Computed values

formula  symmetry  case  method  remark  density of states within about 0.4 eV of the Fermi energy [states/eV per atom]  spin polarization near E$_F$ [%]  total spin moment per cell [μ_B]  highest spin magnetic moment among all atomic sites [μ_B]
tetragonal MnGaGe  P4/nmm, #129  substitutional aluminum impurity at the germanium site, substitution level 1/8  r2SCAN+rVV10  doubtful: the cells may be in different spin or electronic states, so their differences needn't come from the stated change  0.427  13.26  19.04  2.704